Simulation summary

| crystal | symmetry | system | measured | method | remark | result |
|---|---|---|---|---|---|---|
| VFe₄AlSi₂ | R3̄m, No. 166 | - | - | DD-r2SCANH+SOC | - | calculated minimum direct band gap 0.978 eV |
| CsGeSbI6 | P312 | at 4 GPa | - | HSE06 | - | calculated minimum direct band gap 2.663 eV |
| Mo₃S₂Se₃Te | Cm, No. 8 | - | - | evGW0@PBEsol | - | calculated minimum direct band gap 1.554 eV |
| LaPbSbO₆ | P312, No. 149 | at 15 GPa | - | GW (G0W0 from HSE06) | - | calculated minimum direct band gap 4.962 eV |
| CdGaSbS | R3m, No. 160 | -0.8% biaxial strain in the (11-20) plane | - | HSE06 | - | calculated minimum direct band gap 0.895 eV; E_strain 1.752 meV per atom; average in-plane stress (tensile positive) -0.900 GPa |
| Al4NSb3 | I-42m | +4.5% uniaxial strain along [110], other dimensions held | - | HSE03+SOC | - | calculated minimum direct band gap 0.475 eV; E_strain 18.47 meV per atom; σ (uniaxial, tension positive) 5.516 GPa |
| CuSbAs₂ | I4̄2d, No. 122 | - | - | HISS | doubtful | calculated minimum direct band gap 0.315 eV |
| Ga₂AlSb₃ | I4̄m2, No. 119 | +3.6% uniaxial strain along [100] | - | SCAN0 | - | calculated minimum direct band gap 1.253 eV |
| Cs₂TlVSe₄ | I4̄2m, No. 121 | - | - | r2SCAN | - | calculated minimum direct band gap 1.876 eV |
| Ag₂CdSiTe₄ | I4̄2m, No. 121 | on the lattice of Ag2CdGeTe4 | - | r2SCAN+SOC | - | calculated minimum direct band gap 0.391 eV |
| Rb₂HgSe | Fm3̄m, No. 225 | on the lattice of Cs2HgSe | - | PBEsol | - | calculated minimum direct band gap 1.838 eV |
| BaY₂O₄ | Fd3̄m, No. 227 | +1.5% biaxial strain in the (110) plane | - | HSE06 | - | calculated minimum direct band gap 5.178 eV |
| ordered In₀.₅Ga₀.₅S₀.₂₅Te₀.₇₅ | P3m1, No. 156 | +3% biaxial strain in the (0001) plane, other dimensions held | - | HISS | - | calculated minimum direct band gap 0.919 eV |
| ordered ZnSi₀.₇₅Ge₀.₂₅N₂ | P1, No. 1 | at 6 GPa | - | optB86b-vdW | - | calculated minimum direct band gap 3.392 eV |
| SrVNO₂ | Ima2, No. 46 | - | - | HSE06 | - | calculated minimum direct band gap 2.989 eV |
| 3R-InSe | - | -1.5% uniaxial strain along [1-100] | unstrained InSe (rhombohedral, R3m): smallest direct gap 1.35 eV | HSE06+D3(BJ) | - | calculated minimum direct band gap 1.254 eV |
| Ag3NbSe4 | P-43m | - | - | PBEsol | - | calculated minimum direct band gap 1.772 eV |
| GaAl₂B₂N₅ | Imm2, No. 44 | at 8 GPa | - | HSE06 | - | calculated minimum direct band gap 4.178 eV |
| BaAg₂TiF₈ | P2/m, No. 10 | at 8 GPa | - | HISS | - | calculated minimum direct band gap 4.263 eV |
| Mg₃BN₃ | P6₃/m, No. 176 | - | - | HSE06 | - | calculated minimum direct band gap 3.774 eV; directionally averaged hole effective mass (harmonic mean) 1.717 m_e |
| Sc₅GaN₆ | Pmmm, No. 47 | - | - | TPSSh | - | calculated minimum direct band gap 0.977 eV |
| PdGeS₄ | C2/m, No. 12 | - | - | HSE06+D3(BJ) | - | calculated minimum direct band gap 1.591 eV |
| ordered BaSrTiTe₃.₅Se₀.₅ | P1, No. 1 | at 4 GPa | - | LDA | - | calculated minimum direct band gap 0.674 eV |
| Cd₆SeS₅ | P6̄2m, No. 189 | - | - | HSE06 | - | calculated minimum direct band gap 1.479 eV |